DFT results

crystal, symmetry, system, theory, remark, result
CaMgSbI, -, 2D sheet, PBEsol+D3(BJ), -, ionisation energy 5.20 eV
Ti₂Hf₂MoC₅, R3̄m, "vanadium atom occupying a hafnium lattice site, 1 in 8", PET-MAD-S 1.6 (machine-learned potential), -, substitution energy 1.16 eV
2H delafossite CuAlO₂, -, -, TASK, -, calculated maximum bandgap in the neighbourhood of the Fermi energy 2.665 eV; calculated gap between the highest occupied and lowest unoccupied levels 2.665 eV
Ni₃PdAl₄Pb₄, P4̄3m, -, DFT (PBEsol), doubtful, "E_mix (ref. NiAlPb and PdAlPb, both F4̄3m) 2.608 meV atom⁻¹"
ordered Mg₀.₄Zn₀.₆S₀.₈Se₀.₂, I4̄m2, "(100) surface plane, 3.9 Å film", HSE06 hybrid DFT, -, ionisation energy 6.80 eV
MgBrAt, C2/m, "sodium atom occupying a magnesium lattice site, 1 in 12", rVV10, doubtful, total magnetization of the cell 0.383 Bohr magnetons; largest single-site spin moment (m_max) 0.039 Bohr magnetons
Ba₈Au₂P, C2/m, "(010) surface plane, 9.9 Å film", DFT (PBEsol), -, electronic density of states near the Fermi level (within about 0.2 eV) 1.160 states/eV per atom
Hf₃Zr₂C₂N₃, I4mm, "(110) surface plane, 6.8 Å film", HSE06 hybrid DFT, -, electronic density of states near the Fermi level (within about 0.2 eV) 0.186 states/eV per atom
PbO2, Pnma, "(100) surface, 16.3 Å film", PBEsol+D3(BJ), -, electronic density of states near the Fermi level (within about 0.2 eV) 0.260 states/eV per atom
BaYNO, Pca2₁, "(110) surface plane, 10.9 Å film", HSE06 hybrid DFT, -, calculated minimum direct energy gap 1.777 eV
ZrVAg, P4/nmm, "(110) surface, 8.6 Å film", HSE06 hybrid DFT, -, calculated bandgap 0.00 eV
Cd2SnSiAs4, I-4, "Ga substituting for Sn, 1 in 4", r2SCAN meta-GGA, -, unit-cell edge length a 5.990 Å; c 11.47 Å; mean distance between the dopant and its 4 nearest neighbours 2.467 Å; relative change in volume per atom -1.497 %
Mg₃Zr₄, P6₃/m, "neutral zirconium vacancy defect (next to 3 Mg and 9 Zr), 28-atom cell", DFT (PBEsol), -, electronic density of states near the Fermi level (within about 0.4 eV) 0.951 states/eV per atom
Zr₃RhNi₂Ga₃, P6̄2m, "(101̄0) surface plane, 6.0 Å film", r2SCAN meta-GGA, -, calculated bandgap 0.00 eV
TaSe₂H, R3m, "neutral tantalum vacancy defect, 28-atom cell", r2SCAN+D3(BJ), -, mean radial shift ⟨Δr⟩ of the defect's first neighbours (negative if inward) 0.072 Å; greatest distance moved by any host atom 0.075 Å
Cu₃PSe₄, P4̄3m, "antimony atom occupying a selenium lattice site, 1 in 16", r2SCAN meta-GGA, -, unit-cell edge length a 5.501 Å; mean distance between the dopant and its 4 nearest neighbours 2.517 Å; relative change in volume per atom 1.508 %